| compound | space group | case | theory | remark | result |
|---|---|---|---|---|---|
| LaIr2B2N | I4/mmm | +1.6% uniaxial strain along [001] | hybrid DFT (HSE06) | - | mean atomic volume 12.7 Å3/atom |
| Hf2RuRh | No. 225 | - | PET-OMAD-S (machine-learned potential) | without LO-TO splitting | maximum zone-center phonon frequency (no LO-TO splitting) 157 cm^-1 |
| YScIn2N4 | No. 123 | ε_biax = +3.6% in the (001) plane | optB86b-vdW | without LO-TO splitting | maximum zone-center phonon frequency (no LO-TO splitting) 537 cm^-1 |
| NbCo2Ni | No. 123 | - | DFT (r2SCAN) | - | heat of formation -0.12 eV atom⁻¹ |
| K3TlF4 | No. 221 | - | DFT (LDA) | - | calculated band-gap energy 3.24 eV |
| CdHgSe2 | No. 8 | - | sX-LDA | - | mean atomic volume 28.3 Å3/atom |
| ZrCoNiGa | No. 44 | - | AM05 | - | calculated band-gap energy 0.00 eV |
| Cu2GaZn3 | No. 115 | - | DFT (PBEsol) | - | N(E) within ~0.2 eV of E_F 0.317 states/eV per atom; isotropic shear modulus μ (Hill approximation) 23.17 GPa; VRH Young's modulus 64.23 GPa; C11 129.5 GPa; C12 70.23 GPa; C13 82.05 GPa |
| InAlGa2TeSe3 | Cm | - | rVV10 | - | mean atomic volume 28.6 Å3/atom |
| CuAl6Si2 | P-62m | - | DFT (r2SCAN) | - | N(E) within ~0.2 eV of E_F 0.348 states/eV per atom |
| tetragonal scheelite bismuth vanadium tetraoxide | - | - | hybrid DFT (HSE06) | - | calculated minimum direct band gap 3.491 eV |
| Ca2AuPd | No. 123 | - | rev-vdW-DF2 | without LO-TO splitting | maximum zone-center phonon frequency (no LO-TO splitting) 204 cm^-1 |